compound  symmetry  case  theory  remark  result
Fe6CoPt  #166  neutral Fe monovacancy (next to 3 Co, 10 Fe and 1 Pt), calculated in a cell of 32 atoms  PBEsol  -  density of states within about 0.4 eV of the Fermi level 0.807 states/eV per atom; spin polarisation near the Fermi level -29.11 %; net spin moment of the cell 69.37 μB; largest spin moment on one atom 2.742 μB
AlGaNAs  #156  neutral Ga monovacancy, calculated in a cell of 36 atoms  PBEsol  -  density of states within about 0.4 eV of the Fermi level 0.122 states/eV per atom
BaPd2As2  P4/mmm  Sb substituting for As, 8.33% Sb  r²SCAN  -  density of states within about 0.4 eV of the Fermi level 0.467 states/eV per atom
BaCd11  I41/amd  -  vdW-DF-cx  doubtful: the average over energy may be far from the value at the Fermi level itself, and can even change the other way  density of states within about 0.4 eV of the Fermi level 0.279 states/eV per atom
ScBS3  I-4m2  -  LDA  doubtful  density of states within about 0.4 eV of the Fermi level 0.185 states/eV per atom
ZnCu  #166  -  LDA  doubtful  density of states within about 0.4 eV of the Fermi level 0.241 states/eV per atom
PbLi3  #225  -  PBEsol  -  density of states within about 0.4 eV of the Fermi level 0.308 states/eV per atom
Cu2Co3  #164  -  r²SCAN  -  density of states within about 0.4 eV of the Fermi level 0.602 states/eV per atom; spin polarisation near the Fermi level -54.90 %; largest spin moment on one atom 1.785 μB